Computed values

Nb5S4 (No. 87), Te_S center, 1 in 12; WC; DOS within ~0.4 eV of E_F: 0.528 states/eV per atom